Simulation summary

With DFT-r2SCAN, we obtain for Nᵢ in copper dialuminide (space group I4/mcm, No. 140) (θ phase structure, 96-site supercell) a QTAIM atomic charge q(N) of -2.41 e, a minimum N-Al distance of 1.89 Å, a CN(N) of 4, a defect relaxation volume of 6.1 Å^3, a lowest eigenvalue of the elastic dipole tensor of 0.7 eV and a second principal value P_2 of the elastic dipole tensor of 6.4 eV.

With r2SCAN on r2SCAN+rVV10 geometries, we obtain for an N atom (bonded to 2 C and Si, and to Hf of the surface) of intact adsorbed SiMe3(NMe2) on fluorinated (1̄11) facet of m-HfO₂ (θ_F = 18.3 nm⁻²) (coverage 0.76 per nm²) (remark: the surface is metastable, as it has a lower form; a bond of the surface opens) a N Bader charge (ground state) of -1.49 e, a QTAIM charge of N in the presence of the core hole, including the hole's charge of -1.31 e and a ΔN_Bader of the adsorbate (core-hole state minus ground state, overestimates charge transfer) of 0.16.

Calculations on Sn_Al in wurtzite aluminum nitride (charge -1) with DFT-r2SCAN yield an average Bader charge of 3 N atoms 4.8 Å from the defect center of -2.39 e.

Calculations on C_Si-C_N in beta-silicon nitride (space group P6₃/m, No. 176) (charge -3, on the N site with 3 Si at 1.73 to 1.74 Å) with DFT-r2SCAN yield a Q_N (Bader, single atom at r = 1.8 Å from the defect centre) of -1.94 e, an average Bader charge of 2 Si atoms 2.4 Å from the defect center of 3.02 e, a Q_N (Bader, single atom at r = 2.5 Å from the defect centre) of -2.22 e, a Q_Si (Bader, single atom at r = 2.6 Å from the defect centre) of 3.00 e, a Q_N (Bader, single atom at r = 2.7 Å from the defect centre) of -2.22 e and a Q_Si (Bader, single atom at r = 2.7 Å from the defect centre) of 3.07 e.

With r2SCAN on r2SCAN+rVV10 geometries, we obtain for an N atom (in C6H19HfN4; bonded to 2 C and Hf; one of 2 alike) of the adsorbed product of the step O-Hf(NEtMe)3* + N2H4 → O-Hf(NEtMe)2(NHNH2)* + HNEtMe (earlier: Hf(NEtMe)4 binds at O-H and loses NEtMe as HNEtMe) on α-cristobalite SiO2(101) with 4.9 single silanols per nm² (coverage 0.61 per nm²) (remark: the product may have lower forms) a N Bader charge (ground state) of -1.30 e, a QTAIM charge of N in the presence of the core hole, including the hole's charge of -1.20 e and a ΔN_Bader of the adsorbate (core-hole state minus ground state, overestimates charge transfer) of 0.12.

With r2SCAN on r2SCAN+rVV10 geometries, we obtain for a surface N atom (bonded to 5 Ti, and to Zr of the adsorbate; 0.1 Å above the adsorbate-free surface's top heavy atom) beside intact adsorbed Zr(NMe2)4 on clean TiN(100) slab (coverage 0.86 per nm²) a N Bader charge (ground state) of -1.86 e and a QTAIM charge of N in the presence of the core hole, including the hole's charge of -1.54 e.

With DFT-r2SCAN, we obtain for O_N-N_O in disilicon dinitride oxide (space group Cmc2₁, No. 36) (charge -2) a Q_N (Bader, single atom at r = 2.6 Å from the defect centre) of -2.29 e, a Q_N (Bader, single atom at r = 2.7 Å from the defect centre) of -2.30 e, a Q_Si (Bader, single atom at r = 2.8 Å from the defect centre) of 3.11 e, a Q_O (Bader, single atom at r = 3.0 Å from the defect centre) of -1.62 e, an average Bader charge of 3 N atoms 3.1 Å from the defect center of -2.29 e and a Q_Si (Bader, single atom at r = 3.2 Å from the defect centre) of 3.12 e.

Calculations on an N atom (in C11H24HfN3; bonded to 2 C and Hf; N-C 1.45 Å, N-Hf 2.08 Å) of reacted HfCp(NMe2)3 (turned into C11H24HfN3 (with H from the slab, on O)) on anatase TiO₂(001) hydroxylated to 4.7 terminal OH groups/nm² (coverage 0.78 per nm²) with r2SCAN on r2SCAN+rVV10 geometries (remark: the real surface's full reconstruction is left out; other products may be lower) yield a N Bader charge (ground state) of -1.29 e, a QTAIM charge of N in the presence of the core hole, including the hole's charge of -1.20 e and a ΔN_Bader of the adsorbate (core-hole state minus ground state, overestimates charge transfer) of 0.11.

Calculations on an N atom (bonded to 2 C and Nb; N-C 1.44 to 1.45 Å, N-Nb 2.03 Å; one of 4 alike) of gaseous pentakis(dimethylamido)niobium (Nb(NMe2)5) (isolated molecule) with r2SCAN on r2SCAN+rVV10 geometries yield a N Bader charge (ground state) of -1.24 e, a QTAIM charge of N in the presence of the core hole, including the hole's charge of -1.19 e and a range of initial-state N 1s core-level shifts among like atoms (max − min) of 0.07 eV.

With r2SCAN on r2SCAN+rVV10 geometries, we obtain for a surface N atom (bonded to 2 H, and to C of the adsorbate; donating an H bond to N; 0.9 Å above the adsorbate-free surface's top heavy atom) beside reacted CO (turned into CH2NO (with NH2 from the slab, on Si)) on Si(100)-(2×1) with one NH₂ and one H coadsorbed on each dimer in a non-alternating arrangement along the row (coverage 0.85 per nm²) (remark: other products may be lower) a N Bader charge (ground state) of -1.36 e and a QTAIM charge of N in the presence of the core hole, including the hole's charge of -1.35 e.

Calculations on a surface N atom (bonded to 3 Ga, and to Si of the adsorbate; 0.2 Å above the adsorbate-free surface's top heavy atom) beside reacted SiMe3Cl (split into C2H6ClSi (on Ga and N) and CH3 (on Ga)) on clean GaN(101̄0) slab (coverage 1.01 per nm²) with r2SCAN on r2SCAN+rVV10 geometries (remark: other products may be lower) yield a N Bader charge (ground state) of -1.89 e and a QTAIM charge of N in the presence of the core hole, including the hole's charge of -1.51 e.

Calculations on an N atom (in C6H18N3Ti; bonded to 2 C and Ti; one of 2 alike) of the adsorbed product of the step Ti(NMe2)4 → Ti(NMe2)3* + NMe2* on Ru(0001)-(2×2) with 0.25 ML of O in hcp sites (coverage 0.99 per nm²) with r2SCAN on r2SCAN+rVV10 geometries (remark: the product may have lower forms) yield a N Bader charge (ground state) of -1.24 e and a range of initial-state N 1s core-level shifts among like atoms (max − min) of 0.21 eV.

With r2SCAN on r2SCAN+rVV10 geometries, we obtain for an N atom (bonded to C and W) of intact adsorbed W(NtBu)2(NMe2)2 on clean α-Al₂O₃(0001) (coverage 0.73 per nm²) a N Bader charge (ground state) of -1.06 e.

With r2SCAN on r2SCAN+rVV10 geometries, we obtain for an N atom (bonded to 2 C and Si) of intact adsorbed SiH(NMe2)3 on clean RuAl(110) slab (coverage 1.00 per nm²) (remark: at best metastable, as a reacted form is lower; the hole is probably overscreened in this small cell; a charge-transfer final state, so the main line may lie higher) a QTAIM charge of N in the presence of the core hole, including the hole's charge of -1.32 e and a ΔN_Bader of the adsorbate (core-hole state minus ground state, overestimates charge transfer) of 0.53.

With DFT-r2SCAN, we obtain for N_O-As_Ge in rutile germania (charge 0, atom: N with 1 As at 1.78 Å and 2 Ge at 1.85 to 1.86 Å, part of the defect) a net Bader charge on N in the ground state of -1.51 e.

With r2SCAN on r2SCAN+rVV10 geometries, we obtain for an N atom (bonded to 2 C) of gaseous pyridine (isolated molecule) a N Bader charge (ground state) of -1.27 e and a QTAIM charge of N in the presence of the core hole, including the hole's charge of -1.14 e.

Calculations on a surface N atom (bonded to 3 Ta, and to Hf of the adsorbate; 0.7 Å above the adsorbate-free surface's top heavy atom) beside intact adsorbed HfCp(NMe2)3 on TaN(100) (cubic, clean, distorted) (coverage 0.65 per nm²) with r2SCAN on r2SCAN+rVV10 geometries (remark: the thin slab distorts; the surface is metastable, as it has a lower form; a bond of the surface opens) yield a N Bader charge (ground state) of -1.51 e and a QTAIM charge of N in the presence of the core hole, including the hole's charge of -1.30 e.

With r2SCAN on r2SCAN+rVV10 geometries, we obtain for an N atom (bonded to 2 C and Hf; one of 3 alike) of gaseous (cyclopentadienyl)tris(dimethylamido)hafnium (HfCp(NMe2)3) (isolated molecule) a N Bader charge (ground state) of -1.31 e, a QTAIM charge of N in the presence of the core hole, including the hole's charge of -1.20 e and a range of initial-state N 1s core-level shifts among like atoms (max − min) of 0.27 eV.

With r2SCAN on r2SCAN+rVV10 geometries, we obtain for an N atom (bonded to 2 H and C, and to Ir of the surface) of intact adsorbed aniline on clean Ir(111) (coverage 0.98 per nm²) a N Bader charge (ground state) of -1.16 e, a QTAIM charge of N in the presence of the core hole, including the hole's charge of -1.23 e and a ΔN_Bader of the adsorbate (core-hole state minus ground state, overestimates charge transfer) of 0.69.

With r2SCAN on r2SCAN+rVV10 geometries, we obtain for an N atom (in C8H24N4Ta; bonded to 2 C and Ta; N-C 1.44 to 1.46 Å, N-Ta 2.04 Å) of reacted Ta(NMe2)5 (split into C8H24N4Ta (on Si and Ti) and C2H6N (on Ti)) on bare, unpassivated (001) surface of the C54 polymorph of TiSi₂ (coverage 0.64 per nm²) (remark: the thin slab distorts; the surface is metastable, as it has a lower form; other products may be lower) a N Bader charge (ground state) of -1.21 e, a QTAIM charge of N in the presence of the core hole, including the hole's charge of -1.16 e and a ΔN_Bader of the adsorbate (core-hole state minus ground state, overestimates charge transfer) of 0.73.

Calculations on an N atom (in a molecule with no bond to the surface; bonded to H and 2 Si; accepting an H bond from O, donating an H bond to O) of intact adsorbed SiMe3(NHSiMe3) on a-InGaZnO₄ (6.9 OH/nm²) (coverage 0.86 per nm²) with r2SCAN on r2SCAN+rVV10 geometries (remark: one small patch, and a learned potential made the glass; the surface is metastable, as it has a lower form) yield a N Bader charge (ground state) of -1.97 e, a QTAIM charge of N in the presence of the core hole, including the hole's charge of -1.56 e and a ΔN_Bader of the adsorbate (core-hole state minus ground state, overestimates charge transfer) of 0.14.

With DFT-r2SCAN, we obtain for N_S at the (0001) I2 stacking fault in cadmium sulphide (space group P6₃mc, No. 186) (charge -1) a net atomic charge of N from Bader analysis, site nearest the fault plane of -1.35 e, a shortest interatomic distance from N at the site adjacent to the fault plane (closest site) of 2.163 Å, a nitrogen Bader net charge away from the fault (bulk-like site) of -1.36 e and a N nearest-neighbour distance far from the fault plane of 2.163 Å.

With r2SCAN on r2SCAN+rVV10 geometries, we obtain for an N atom (in H3NSi3; bonded to 3 Si, and to Rh of the surface) of reacted trisilylamine (split into H3NSi3 (on Rh) and 6 × H (on Rh)) on bare Rh(111) (coverage 1.01 per nm²) (remark: other products may be lower) a N Bader charge (ground state) of -2.09 e, a QTAIM charge of N in the presence of the core hole, including the hole's charge of -1.71 e and a ΔN_Bader of the adsorbate (core-hole state minus ground state, overestimates charge transfer) of 1.09.

With r2SCAN on r2SCAN+rVV10 geometries, we obtain for an N atom (in C2H6N; bonded to 2 C, and to Si of the surface) of reacted Sn(NMe2)4 (split into C6H18N3Sn (on Ge) and C2H6N (on Si)) on (100)-oriented Si₀.₅Ge₀.₅ in the 2×1 dimer reconstruction with one chemisorbed H at every dimer atom (coverage 0.82 per nm²) (remark: one random arrangement of the alloy; other products may be lower) a N Bader charge (ground state) of -1.56 e, a QTAIM charge of N in the presence of the core hole, including the hole's charge of -1.34 e and a ΔN_Bader of the adsorbate (core-hole state minus ground state, overestimates charge transfer) of 0.19.